Simulation summary

| Crystal | Symmetry | System | Functional | Electron work function [eV] |
|---|---|---|---|---|
| hexagonal Pd3Ni3Ge2Si | P-62m | (10-10) surface, 21.5 Å thin film | HSE06 | 4.60 |
| orthorhombic ZrTa2C | Cmmm | (100) surface, 4.8 Å thin film | HSE06 | 4.37 |
| tetragonal RhSn4 | P4/nbm | (101) surface, 8.5 Å thin film | r2SCAN+SOC | 4.44 |
| ScNiGe | Pnma | (010) surface, 8.1 Å film | SCAN+rVV10 | 4.08 |
| tetragonal Zr2TaSi2 | P4/mbm | (100) surface, 13.7 Å thin film | r2SCAN+SOC | 3.70 |
| orthorhombic CaMg5Cu2 | Immm | (010) surface, 12.3 Å thin film | r2SCAN | 3.39 |
| tetragonal RuRhNi2 | I-4m2 | (100) surface, 3.6 Å thin film | BLYP | 4.36 |
| rhombohedral K4PdAs2 | R-3m | (11-20) surface, 8.3 Å thin film | r2SCAN | 2.75 |
| cubic VMo | Fd-3m | (311) surface, 11.0 Å thin film | LDA | 4.02 |
| monoclinic AuZn5 | P21/m | (010) surface, 16.0 Å thin film | HSE12s | 4.02 |
| orthorhombic Zr2Co2Al | Immm | (010) surface, 13.0 Å thin film | HSE06 | 3.97 |
| TaIrNiZn | I-4m2 | (100) surface, 5.8 Å film | HSE06 | 4.55 |